DFT results

crystal & system & method & remark & spin-up channel area-specific resistance [fΩ m²] & spin-down resistance-area product [fΩ m²] \\
\hline
Mn at the Σ9 (221)[1-10] symmetric tilt grain boundary in fcc Cu & substituting for Cu, 2.61 solute atoms per nm² & PBEsol + Landauer transport & the same calculation in r2SCAN missed its lab check on pure metals' clean boundaries; the functionals differ widely on the added resistance; what a magnetic solute adds depends strongly on the functional; may not be converged & 0.508 & 0.773 \\
Ni at the Σ5 (210)[001] symmetric tilt grain boundary in fcc Rh & substituting for Rh, 1.24 solute atoms per nm² & r2SCAN + Landauer transport & this method missed its lab check on pure metals' clean boundaries; what a magnetic solute adds depends strongly on the functional; the functionals differ on the solute's moment; may not be converged & 0.721 & 0.669 \\
Si-site Mn in the (112)[1$\bar{1}$0] symmetric tilt GB of MoSi$_2$ (C11b) & 1.22 solute atoms per nm² & PBEsol + Landauer transport & the same calculation in r2SCAN missed its lab check on pure metals' clean boundaries; the functionals differ widely on the added resistance; what a magnetic solute adds depends strongly on the functional; the functionals differ on the solute's moment; may not be converged; sensitive to the cell, as the crystal has few channels & 89.9 & 28.5 \\
Co at the Σ5 (210)[001] symmetric tilt grain boundary in fcc Ir & substituting for Ir, 3.03 solute atoms per nm² & PBEsol + Landauer transport & the same calculation in r2SCAN missed its lab check on pure metals' clean boundaries; what a magnetic solute adds depends strongly on the functional; may not be converged & 1.18 & 1.03 \\
body-centred cubic Mo(110) / O / body-centred cubic Mo(110) stack with O at 55.2 × 10¹⁴ cm⁻² & listed from the bottom up, close-packed rows parallel & LDA + Landauer transport & the same calculation in r2SCAN missed its lab check on sharp joins of pure metals; an idealized interface; a lower structure may exist & 16.5 & 19.1 \\
Co substituting for Al at the Σ3 (111)[1-10] symmetric tilt grain boundary in CsCl-type RuAl & 6.49 solute atoms per nm² & PBEsol + Landauer transport & the same calculation in r2SCAN missed its lab check on pure metals' clean boundaries; what a magnetic solute adds depends strongly on the functional; may not be converged; its magnetic state is unsure & 5.36 & 3.49 \\
the hcp Ru(0001) / 14.3 O atoms per nm² / CsCl-type RuAl(110) junction & listed from the bottom up, matched at 15:8 surface cells, strained by up to 2%, close-packed rows parallel & PBEsol + Landauer transport & the same calculation in r2SCAN missed its lab check on sharp joins of pure metals; an idealized interface; may not be converged; its magnetic state is unsure; a lower structure may exist & 4.52 & 4.52 \\